DFT results

* α-cristobalite SiO2(101) with 4.9 Q3 silanols (single Si-OH) per nm², reaction O-Ru(C5H5)* + O3 → O-Ru(C5H5O3)* (oxidant's insertion; following O-H* + RuCp2 → O-Ru(C5H5)* + CpH; the grafted Ru is bonded to one O and one OH of the surface), 1.63 nm² simulation cell: transition-state theory on HSE06-D3(BJ)//r2SCAN+rVV10 (remark: not checked against measurements; a barrierless path may exist; a spin crossing wasn't calculated; its electronic state is in doubt; one determinant describes ozone poorly) log10 of the gas-surface reaction rate in s⁻¹ per free site at a reactant gas pressure of 1 Torr and 200 °C 1.7, log10 of the gas-surface reaction rate in s⁻¹ per free site at a reactant gas pressure of 1 Torr and 300 °C 1.7, log10 of the gas-surface reaction rate in s⁻¹ per free site at a reactant gas pressure of 1 Torr and 400 °C 1.8